First-principles data

At the RPBE level, spinel ZnCr2S4 [Fd-3m] shows a computed band gap of 0.18 eV. According to PBEsol0, the gallium indium oxide GaInO$_3$ [#155] has a computed band gap of 3.93 eV. In experiments on GaInO3 (β-Ga2O3 type, C2/m), the band gap is 3.3 eV (approximate). At the PBE+D3(BJ) level, the tungsten molybdenum oxide WMoO$_4$ [#8] (at 3 GPa) shows a computed band gap of 0.80 eV. According to PBEsol+SOC, the tantalum niobium phosphide TaNbP$_2$ [#187] (+1.5% biaxial strain in the (0001) plane) has a computed band gap of 0.00 eV.